We ran r2SCAN meta-GGA on Al2CaC2 [No. 164] and found that its shear modulus μ is 117 GPa, its elastic modulus is 271 GPa, its Poisson coefficient is 0.16, its density is 3.02 g cm⁻³, its B is 132 GPa and its AU is 0.16. We ran r2SCAN meta-GGA on Pd3Ca2As [No. 166] and found that its shear modulus μ is 33.0 GPa, its elastic modulus is 88.9 GPa, its Poisson coefficient is 0.35, its density is 6.99 g cm⁻³, its B is 95.6 GPa and its AU is 0.77. We ran r2SCAN meta-GGA on Al16Fe7Ti6 [No. 225] and found that its shear modulus μ is 83.9 GPa, its elastic modulus is 205 GPa, its Poisson coefficient is 0.22, its density is 4.42 g cm⁻³, its B is 122 GPa and its AU is 0.79. We ran r2SCAN+rVV10 on Ba2GaSnN [P21/m] and found that its shear modulus μ is 24.5 GPa, its elastic modulus is 61.7 GPa, its Poisson coefficient is 0.26, its density is 5.46 g cm⁻³, its B is 41.3 GPa and its AU is 0.31. When BaIn2Te2S2 [Cccm] is calculated with r2SCAN+rVV10, the shear modulus μ is 15.8 GPa, the elastic modulus is 40.2 GPa, the Poisson coefficient is 0.27, the density is 4.88 g cm⁻³, the B is 27.7 GPa and the AU is 0.63. We ran r2SCAN meta-GGA on V4CP2N [P-3m1] and found that its shear modulus μ is 139 GPa, its elastic modulus is 349 GPa, its Poisson coefficient is 0.25, its density is 5.52 g cm⁻³, its B is 236 GPa and its AU is 0.54. We ran r2SCAN meta-GGA on cubic perovskite BaGeO3 and found that its shear modulus μ is 123 GPa, its elastic modulus is 297 GPa, its Poisson coefficient is 0.21, its density is 7.13 g cm⁻³, its B is 170 GPa and its AU is 0.66. In the lab, BaGeO3 (hexagonal) shows a density of 4.73 g/cm³. When Rh2CuTe4 [No. 227] is calculated with r2SCAN meta-GGA, the shear modulus μ is 25.4 GPa, the elastic modulus is 69.1 GPa, the Poisson coefficient is 0.36, the density is 7.73 g cm⁻³, the B is 81.8 GPa and the AU is 0.15. We ran r2SCAN+rVV10 on tetragonal AgCsCl2 and found that its shear modulus μ is 5.7 GPa, its elastic modulus is 15.7 GPa, its Poisson coefficient is 0.38, its density is 4.25 g cm⁻³, its B is 22.5 GPa and its AU is 9.3. We ran r2SCAN meta-GGA on RbRhSe2 [R-3m] and found that its shear modulus μ is 31.7 GPa, its elastic modulus is 80.5 GPa, its Poisson coefficient is 0.27, its density is 5.97 g cm⁻³, its B is 57.1 GPa and its AU is 1.4. When TaCuGe [Pnma] is calculated with r2SCAN meta-GGA, the shear modulus μ is 83.4 GPa, the elastic modulus is 218 GPa, the Poisson coefficient is 0.31, the density is 12.1 g cm⁻³, the B is 186 GPa and the AU is 0.20. We ran r2SCAN+U on UCs2Cl6 [No. 164] and found that its shear modulus μ is 7.1 GPa, its elastic modulus is 18.3 GPa, its Poisson coefficient is 0.28, its density is 3.95 g cm⁻³, its B is 13.9 GPa and its AU is 0.22. As measured, it has a density of 4.01 g/cm³. We ran r2SCAN meta-GGA on GdK3Si2O7 [No. 193] and found that its shear modulus μ is 45.9 GPa, its elastic modulus is 118 GPa, its Poisson coefficient is 0.29, its density is 3.57 g cm⁻³, its B is 92.5 GPa and its AU is 0.04. We ran r2SCAN meta-GGA on Ta4Al3 [P6/mmm] and found that its shear modulus μ is 97.9 GPa, its elastic modulus is 249 GPa, its Poisson coefficient is 0.27, its density is 11.5 g cm⁻³, its B is 183 GPa and its AU is 0.21. We ran r2SCAN meta-GGA on V3SiN [No. 63] and found that its shear modulus μ is 120 GPa, its elastic modulus is 308 GPa, its Poisson coefficient is 0.28, its density is 5.76 g cm⁻³, its B is 235 GPa and its AU is 0.62. We ran r2SCAN+rVV10 on RuLa6Te5 [No. 12] and found that its shear modulus μ is 28.8 GPa, its elastic modulus is 72.4 GPa, its Poisson coefficient is 0.26, its density is 6.52 g cm⁻³, its B is 49.9 GPa and its AU is 1.1. When PdIr2Hf [No. 123] is calculated with r2SCAN meta-GGA, the shear modulus μ is 143 GPa, the elastic modulus is 364 GPa, the Poisson coefficient is 0.27, the density is 18 g cm⁻³, the B is 263 GPa and the AU is 0.41. We ran r2SCAN meta-GGA on Ga3PtZr4 [No. 25] and found that its shear modulus μ is 63.5 GPa, its elastic modulus is 164 GPa, its Poisson coefficient is 0.29, its density is 8.26 g cm⁻³, its B is 133 GPa and its AU is 1.7. We ran r2SCAN meta-GGA on rock-salt ScSe [No. 225] and found that its shear modulus μ is 44.6 GPa, its elastic modulus is 115 GPa, its Poisson coefficient is 0.28, its density is 5.06 g cm⁻³, its B is 88.6 GPa and its AU is 2.2. When L21 ZnCo2Ge is calculated with r2SCAN meta-GGA, the shear modulus μ is 84.0 GPa, the elastic modulus is 219 GPa, the Poisson coefficient is 0.30, the density is 9.22 g cm⁻³, the B is 187 GPa and the AU is 0.51. When Pd4P [No. 88] is calculated with r2SCAN meta-GGA, the shear modulus μ is 37.7 GPa, the elastic modulus is 105 GPa, the Poisson coefficient is 0.39, the density is 10.2 g cm⁻³, the B is 164 GPa and the AU is 1.5. In experiments on Pd4P (amorphous), the shear modulus is 28.2 GPa, the Young's modulus is 80.5 GPa, the Poisson's ratio is 0.416, the density is 10.22 g/cm³ and the bulk modulus is 160 GPa. We ran r2SCAN meta-GGA on Ta3Cu2S6 [No. 36] and found that its shear modulus μ is 57.6 GPa, its elastic modulus is 146 GPa, its Poisson coefficient is 0.27, its density is 7.51 g cm⁻³, its B is 106 GPa and its AU is 0.67. We ran r2SCAN meta-GGA on Ba2AgB2O6 [No. 12] and found that its shear modulus μ is 27.2 GPa, its elastic modulus is 72.0 GPa, its Poisson coefficient is 0.32, its density is 5.27 g cm⁻³, its B is 58.6 GPa and its AU is 1.5. We ran r2SCAN+rVV10 on HgP2 [No. 164] and found that its shear modulus μ is 16.5 GPa, its elastic modulus is 42.7 GPa, its Poisson coefficient is 0.29, its density is 6.36 g cm⁻³, its B is 28.3 GPa and its AU is 19.